## B6As(10-11) [R-3m]/CaTe(100) [Fm-3m] interface
r2SCAN+rVV10 results
W_sep: 0.759 J/m2
shortest nearest-neighbor distance across the interface: 2.28 angstrom
interfacial dipole energy: 2.70 eV

## Pd(111) [Fm-3m]/YIr2(111) [Fd-3m] interface
r2SCAN+rVV10 results
W_sep: 4.29 J/m2
shortest nearest-neighbor distance across the interface: 2.52 angstrom
contact potential difference (CPD): 1.55 eV

## La2O2Te(102) [I4/mmm]/GaAs(100) [F-43m] interface, lattice match 4
r2SCAN+rVV10 results
W_sep: 0.640 J/m2
shortest nearest-neighbor distance across the interface: 1.90 angstrom
interfacial dipole energy: -1.75 eV

## GaSe(0001) [P6_3/mmc]/Al5C3N(0001) [P6_3/mmc] interface
r2SCAN+rVV10 results
W_sep: 0.307 J/m2
shortest nearest-neighbor distance across the interface: 3.30 angstrom
interfacial dipole energy: 0.00351 eV

## P21/m ZrTe3(001) on R-3m Bi2Te3(0001), fit 2
r2SCAN+rVV10 results
remark: this method failed a lab check: work of separation
W_sep: 0.321 J/m2

## P4/nmm ZrS(001) on P63/mmc BN(0001)
r2SCAN+rVV10 results
remark: this method failed a lab check: work of separation
W_sep: 0.377 J/m2

## HfTe3(001) [P2_1/m]/TiC(100) [Fm-3m] interface
r2SCAN+rVV10 results
W_sep: 0.568 J/m2
shortest nearest-neighbor distance across the interface: 3.06 angstrom
contact potential difference (CPD): 0.256 eV

## double-layer As2Te3
r2SCAN+rVV10 results
remark: this method failed a lab check: work of separation
work of separation W_sep: 0.342 J/m2

## TiW(100) [Fd-3m] [bcc (100)]/KAlF4(001) [P4/mbm] interface
r2SCAN+rVV10 results
remark: this method failed a lab check: work of separation
W_sep: 0.157 J/m2

## ThTe(110) [Pm-3m]/TaN(100) [Fm-3m] interface, lattice match 2
r2SCAN+rVV10 results
W_sep: 1.78 J/m2
shortest nearest-neighbor distance across the interface: 2.58 angstrom
contact potential difference (CPD): -0.447 eV

## Fm-3m CaO(100) on P-4m2 Si3Ge(110) [diamond structure (100)]
r2SCAN+rVV10 results
W_sep: 1.34 J/m2
shortest nearest-neighbor distance across the interface: 1.75 angstrom
interfacial dipole energy: -3.27 eV

## Im-3m Ta(100) on I41/a CaZnF4(001)
r2SCAN+rVV10 results
remark: this method failed a lab check: work of separation
W_sep: 1.49 J/m2

## CuAlO2(01-12) [R-3m]/NiO(100) [Fm-3m] interface
r2SCAN+rVV10 results
W_sep: 2.06 J/m2
shortest nearest-neighbor distance across the interface: 1.95 angstrom
interfacial dipole energy: 0.973 eV

## CdP2(100) [Pna2_1]/CaSb2O6(10-12) [P-31m] interface
r2SCAN+rVV10 results
W_sep: 1.26 J/m2
shortest nearest-neighbor distance across the interface: 1.61 angstrom
interfacial dipole energy: -0.516 eV

## SrZnF4(001) [I4_1/a]/MoS2(0001) [P6_3/mmc] interface, lattice match 2
r2SCAN+rVV10 results
W_sep: 0.278 J/m2
shortest nearest-neighbor distance across the interface: 3.01 angstrom
interfacial dipole energy: 0.243 eV

## In2S3(001) [I4_1/amd]/Cu2HgGeS4(001) [I-42m] interface
r2SCAN+rVV10 results
W_sep: 0.634 J/m2
shortest nearest-neighbor distance across the interface: 2.37 angstrom
interfacial dipole energy: 0.252 eV

## BaBiO3(10-1) [C2/m]/InP(110) [F-43m] interface
r2SCAN+rVV10 results
W_sep: 1.86 J/m2
shortest nearest-neighbor distance across the interface: 1.53 angstrom
interfacial dipole energy: 0.919 eV

## C2221 Y3TaO7(010) on Pna21 CdP2(100)
r2SCAN+rVV10 results
W_sep: 0.690 J/m2
shortest nearest-neighbor distance across the interface: 2.15 angstrom
interfacial dipole energy: -0.0444 eV

## W(100) [Im-3m]/Cu3Sn(001) [Pmmn] interface, lattice match 2
r2SCAN+rVV10 results
W_sep: 3.97 J/m2
shortest nearest-neighbor distance across the interface: 2.51 angstrom
contact potential difference (CPD): -0.223 eV

## Fd-3m TiW(100) [bcc (100)] on Im-3m Fe(100)
r2SCAN+rVV10 results
W_sep: 3.77 J/m2
shortest nearest-neighbor distance across the interface: 2.27 angstrom
contact potential difference (CPD): -0.0318 eV

## P3121 BaZnO2(10-10) on Fd-3m Si(111)
r2SCAN+rVV10 results
W_sep: 2.40 J/m2
shortest nearest-neighbor distance across the interface: 1.64 angstrom
interfacial dipole energy: -1.28 eV

## Ta2C(0001) with a Sr(111) overlayer
r2SCAN+rVV10 results
W_sep: 2.13 J/m2
interfacial work of adhesion (bounded above by 2γ of the metal): 0.859 J/m2
equilibrium contact angle: 0 degrees
vertical distance across the interface: 3.03 angstrom

## Nb3Te(110) [Pm-3n]/ZrO2(110) [Pca2_1] interface
r2SCAN+rVV10 results
remark: this method failed a lab check: work of separation
W_sep: 2.54 J/m2

## P63/mmc LaSeF(10-10) on R-3m LiRhO2(10-14)
r2SCAN+rVV10 results
W_sep: 0.643 J/m2
shortest nearest-neighbor distance across the interface: 1.90 angstrom
interfacial dipole energy: 0.0544 eV